Calculated properties

single Si vacancy at the Si-terminated ZrSi(010) surface (CrB type), most stable termination, unreconstructed | r2SCAN + transition-state theory with r2SCAN vibrations (remark: this method missed its lab check on pure metals' adatoms) | lg D_defect (D in cm²/s, 300 °C, along [001]): -20.2 | common logarithm of the surface mass-transport product δD (cm³/s) for diffusion along [001] in stoichiometric material at 100 °C: -57.7 | common logarithm of the surface mass-transport product δD (cm³/s) for diffusion along [001] in stoichiometric material at 300 °C: -41.1 | common logarithm of the surface mass-transport product δD (cm³/s) for diffusion along [001] in stoichiometric material at 400 °C: -36.4
iridium adatom on the (331) face of fcc iridium, ideal bulk termination | PBEsol + transition-state theory with r2SCAN vibrations (remark: the same calculation in r2SCAN missed its lab check) | log10[Dd (cm²/s)] across [-110] at T = 300 °C: -16.8 | log10 of the surface-layer thickness times mass-transport surface diffusivity, δD_s, in cm³/s at 100 °C, transverse to [-110]: -43.7 | log10 of the surface-layer thickness times mass-transport surface diffusivity, δD_s, in cm³/s at 300 °C, transverse to [-110]: -31.5 | log10 of the surface-layer thickness times mass-transport surface diffusivity, δD_s, in cm³/s at 400 °C, transverse to [-110]: -28.1